First-principles data

| formula | system | method | remark | result |
|---|---|---|---|---|
| an isolated pair of neutral Au atoms | lowest electronic state found, relative to the separate atoms | scalar-relativistic Hartree-Fock | not checked against measurements | E<sub>int</sub> at R = 1 Å 363.4 eV; E<sub>int</sub> at R = 1.1 Å 233.8 eV; E<sub>int</sub> at R = 1.2 Å 152.2 eV; E<sub>int</sub> at R = 1.3 Å 101.1 eV; E<sub>int</sub> at R = 1.4 Å 66.69 eV; E<sub>int</sub> at R = 1.5 Å 43.83 eV |
| Cr–Tl pair (neutral atoms, isolated) | lowest electronic state found, relative to the separate atoms | scalar-relativistic LDA | not checked against measurements; lacks spin-orbit coupling, which matters here | E<sub>int</sub> at R = 1 Å 177.3 eV; E<sub>int</sub> at R = 1.1 Å 116.7 eV; E<sub>int</sub> at R = 1.2 Å 77.97 eV; E<sub>int</sub> at R = 1.3 Å 52.42 eV; E<sub>int</sub> at R = 1.4 Å 34.54 eV; E<sub>int</sub> at R = 1.5 Å 22.62 eV |
| Ne–Zn pair (neutral atoms, isolated) | lowest electronic state found, relative to the separate atoms | scalar-relativistic MP2 | not checked against measurements | E<sub>int</sub> at R = 2.8 Å 0.088 eV; E<sub>int</sub> at R = 3 Å 0.042 eV |
| H–Hf pair (neutral atoms, isolated) | lowest electronic state found, relative to the separate atoms | scalar-relativistic Hartree-Fock | not checked against measurements; lacks spin-orbit coupling, which matters here | E<sub>int</sub> at R = 1 Å 10.28 eV; E<sub>int</sub> at R = 1.1 Å 6.117 eV; E<sub>int</sub> at R = 1.2 Å 3.279 eV; E<sub>int</sub> at R = 1.3 Å 1.325 eV; E<sub>int</sub> at R = 1.4 Å -0.042 eV |
| Ar–Sb pair (neutral atoms, isolated) | lowest electronic state found, relative to the separate atoms | scalar-relativistic LDA | not checked against measurements | E<sub>int</sub> at R = 0.25 Å 9534.2 eV; E<sub>int</sub> at R = 0.3 Å 6346.9 eV; E<sub>int</sub> at R = 0.35 Å 4286.0 eV; E<sub>int</sub> at R = 0.4 Å 3009.6 eV; E<sub>int</sub> at R = 0.45 Å 2186.7 eV; E<sub>int</sub> at R = 0.5 Å 1637.5 eV |
| an isolated pair of neutral Be and Ar atoms | lowest electronic state found, relative to the separate atoms | scalar-relativistic ωB97M-V | not checked against measurements | E<sub>int</sub> at R = 0.07 Å 9334.8 eV; E<sub>int</sub> at R = 0.1 Å 5550.9 eV; E<sub>int</sub> at R = 0.125 Å 3917.4 eV; E<sub>int</sub> at R = 0.15 Å 2912.8 eV; E<sub>int</sub> at R = 0.2 Å 1786.6 eV; E<sub>int</sub> at R = 0.25 Å 1181.8 eV |
| Sn–Bi pair (neutral atoms, isolated) | lowest electronic state found, relative to the separate atoms | scalar-relativistic LDA | not checked against measurements; lacks spin-orbit coupling, which matters here | E<sub>int</sub> at R = 2 Å 1.494 eV; E<sub>int</sub> at R = 2.2 Å -1.714 eV; E<sub>int</sub> at R = 2.4 Å -2.896 eV |
| Br–Y pair (neutral atoms, isolated) | lowest electronic state found, relative to the separate atoms | scalar-relativistic MP2 | not checked against measurements; less sure, as one determinant describes the pair poorly | E<sub>int</sub> at R = 1.2 Å 82.99 eV |
| an isolated pair of neutral Ga and Br atoms | lowest electronic state found, relative to the separate atoms | scalar-relativistic LDA | not checked against measurements | E<sub>int</sub> at R = 1.2 Å 45.22 eV; E<sub>int</sub> at R = 1.3 Å 27.99 eV; E<sub>int</sub> at R = 1.4 Å 16.52 eV; E<sub>int</sub> at R = 1.5 Å 8.858 eV; E<sub>int</sub> at R = 1.6 Å 3.748 eV; E<sub>int</sub> at R = 1.8 Å -1.848 eV |
| pair of neutral Ca atoms in vacuum | lowest electronic state found, relative to the separate atoms | scalar-relativistic PBE0 | not checked against measurements | E<sub>int</sub> at R = 1.1 Å 65.17 eV; E<sub>int</sub> at R = 1.2 Å 45.85 eV; E<sub>int</sub> at R = 1.3 Å 32.69 eV; E<sub>int</sub> at R = 1.4 Å 23.48 eV; E<sub>int</sub> at R = 1.5 Å 16.99 eV; E<sub>int</sub> at R = 1.6 Å 12.42 eV |
| an isolated pair of neutral B and Si atoms | lowest electronic state found, relative to the separate atoms | scalar-relativistic ωB97M-V | not checked against measurements | E<sub>int</sub> at R = 0.07 Å 9136.5 eV; E<sub>int</sub> at R = 0.1 Å 5437.9 eV; E<sub>int</sub> at R = 0.125 Å 3822.7 eV; E<sub>int</sub> at R = 0.15 Å 2824.1 eV; E<sub>int</sub> at R = 0.2 Å 1717.5 eV; E<sub>int</sub> at R = 0.25 Å 1146.6 eV |
| Be–F pair (neutral atoms, isolated) | lowest electronic state found, relative to the separate atoms | scalar-relativistic MP2 | not checked against measurements | E<sub>int</sub> at R = 0.05 Å 7544.3 eV; E<sub>int</sub> at R = 0.07 Å 4847.7 eV; E<sub>int</sub> at R = 0.1 Å 2928.8 eV; E<sub>int</sub> at R = 0.125 Å 2077.3 eV; E<sub>int</sub> at R = 0.15 Å 1532.7 eV; E<sub>int</sub> at R = 0.2 Å 899.9 eV |